At the PBE level, Li2ZrSi2 (I4/mmm) shows a total magnetic moment per atom of 0.00 μB/atom.
At the r2SCAN+rVV10, from the Fermi surface level, Y3MgRu2 (P4/mmm) shows an average plasma frequency of 4.41 eV.
At the linear response in PBEsol level, Cu2As (P4/nmm) shows an electron-phonon coupling constant λ of 0.43.
At the HSE06 level, LiCuZrS3 (P2_1/m) shows a calculated energy band gap of 1.55 eV.
According to r2SCAN+D4, SbAsO4 (C2/c) has an E_form of -1.32 eV/atom.
According to r2SCAN, Tl2DyCuTe3 (R3m) has an E_form of -0.80 eV/atom.
According to Boltzmann equation in PET-MAD, on a structure that the potential relaxed and DFT didn't, zirconium trisulfide (P2_1/m) (temperature: 300) has an isotropic average of the lattice thermal conductivity κl at 300 K from MLP-based BTE calculations of 11.60 W m-1 K-1, a phonon thermal conductivity in the direction of highest conductivity at 300 K from Boltzmann transport calculations with an ML potential of 23.56 W m-1 K-1, a lowest principal lattice thermal conductivity (LTC) at 300 K from a phonon BTE calculation with a machine learning potential (MLP) of 0.73 W m-1 K-1, a ratio of κL along the most conductive direction to that along the least conductive at 300 K (Boltzmann transport, ML interatomic potential) of 32.44, an isotopically pure mean κL at 300 K (MLIP, BTE) of 11.80 W m-1 K-1 and an average phonon linewidth-to-frequency ratio at 300 K from the Boltzmann transport equation with a machine-learned interatomic potential of 1.0 %.
At the r2SCAN level, RbNa2O(OH) (I4mm) (remark: without LO-TO splitting) shows a highest optical phonon frequency at Γ of 3107 cm-1.